Simulation summary

| Compound | Space group | Case | Method | Remark | Result | observed |
|---|---|---|---|---|---|---|
| BaMgB8 | Pmn21 | lattice parameters set to CaMgB8 values | GGA-PBE | - | electronic density of states near the Fermi level (within about 0.4 eV) 0.063 states/eV per atom | - |
| B2 MnZn | Pm-3m | - | GGA-PBE | doubtful: the average over energy may be far from the value at the Fermi level itself, and can even change the other way | electronic density of states near the Fermi level (within about 0.4 eV) 0.608 states/eV per atom | - |
| Ta2NbN3 | P63/mmc | - | PW91 | - | electronic density of states near the Fermi level (within about 0.4 eV) 0.272 states/eV per atom | - |
| LuFe4P12 | Im-3 | - | DFT-LDA | doubtful | electronic density of states near the Fermi level (within about 0.4 eV) 0.268 states/eV per atom | - |
| Mo7CrN8 | Pmm2 | (001) in-plane biaxial strain of -1.2% | DFT-LDA | - | electronic density of states near the Fermi level (within about 0.4 eV) 0.450 states/eV per atom | - |
| Hf3Nb3C2N4 | C2/m | C2/m order with 33% unlike pairs | r²SCAN | - | electronic density of states near the Fermi level (within about 0.4 eV) 0.336 states/eV per atom; energy difference ΔE with respect to the C2/m arrangement having 50% dissimilar-atom pairs 4.100 meV per atom | - |
| Mn2PCl | P4mm | - | rev-vdW-DF2 | doubtful | electronic density of states near the Fermi level (within about 0.4 eV) 0.451 states/eV per atom | - |
| Be5Fe2Al4 | C2/m | (001) in-plane biaxial strain of -1.2% | GGA-PBE | - | electronic density of states near the Fermi level (within about 0.4 eV) 0.379 states/eV per atom; strain energy 3.250 meV per atom; mean in-plane stress (negative in compression) -3.852 GPa | - |
| L10 MnPd | P4/mmm | - | PW91 | - | electronic density of states near the Fermi level (within about 0.4 eV) 0.479 states/eV per atom; maximum site-projected spin moment 3.702 μB | MnPd (CuAuI type, P4/mmm): ordered moment 4.4 μB (for Mn, 298 K, neutron diffraction) |
| TaWS4 | P-3m1 | - | DFT-LDA | - | electronic density of states near the Fermi level (within about 0.4 eV) 0.306 states/eV per atom | - |
| NbGe2Sb | P3m1 | - | DFT-LDA | - | electronic density of states near the Fermi level (within about 0.4 eV) 0.546 states/eV per atom | - |
| Hf6ZrN7 | C2/m | +1.6% biaxial strain in the (001) plane | r²SCAN | - | electronic density of states near the Fermi level (within about 0.4 eV) 0.311 states/eV per atom; strain energy 9.608 meV per atom; mean in-plane stress (negative in compression) 8.388 GPa | - |
| MnFe2 | C2/m | -2.25% uniaxial strain along [100] | vdW-DF-cx | doubtful | electronic density of states near the Fermi level (within about 0.4 eV) 1.260 states/eV per atom; maximum site-projected spin moment 1.285 μB | - |
| ordered W0.5Mo0.5Se0.25Te1.75 | Pm | (001) in-plane biaxial strain of -1% | rev-vdW-DF2 | - | electronic density of states near the Fermi level (within about 0.4 eV) 0.292 states/eV per atom | - |
| Mn3Co3S8 | R-3m | - | GGA-PBE | - | electronic density of states near the Fermi level (within about 0.4 eV) 0.597 states/eV per atom; spin polarisation near the Fermi level 16.47 %; maximum site-projected spin moment 2.858 μB | - |
| SnSi6C5Ge2 | R3m | - | DFT-LDA | - | electronic density of states near the Fermi level (within about 0.4 eV) 0.131 states/eV per atom | - |
| HfSn3Se8 | I-42m | - | r²SCAN | - | electronic density of states near the Fermi level (within about 0.4 eV) 0.186 states/eV per atom | - |
| MgBi2O5 | Cmcm | pressurized to 6 GPa | GGA-PBE | - | electronic density of states near the Fermi level (within about 0.4 eV) 0.308 states/eV per atom | - |
| KBa2Nb3O9 | P-3m1 | - | WC | - | electronic density of states near the Fermi level (within about 0.4 eV) 0.200 states/eV per atom | - |
| NiMn | Amm2 | pressurized to 10 GPa | GGA-PBE | - | electronic density of states near the Fermi level (within about 0.4 eV) 1.247 states/eV per atom; maximum site-projected spin moment 1.732 μB | - |
| HfTi4Nb2N7 | R3m | - | optB88-vdW | - | electronic density of states near the Fermi level (within about 0.4 eV) 0.417 states/eV per atom | - |
| MoReS3Se | Pmm2 | -0.8% biaxial strain in the (010) plane | optB88-vdW | - | electronic density of states near the Fermi level (within about 0.4 eV) 0.424 states/eV per atom | - |
| Fe2Ni3Zn | P4/mmm | - | GGA-PBE | - | electronic density of states near the Fermi level (within about 0.4 eV) 0.680 states/eV per atom; spin polarisation near the Fermi level -31.31 %; maximum site-projected spin moment 2.644 μB | - |
| TaWO4 | Pmn21 | - | GGA-PBE | - | electronic density of states near the Fermi level (within about 0.4 eV) 0.384 states/eV per atom | - |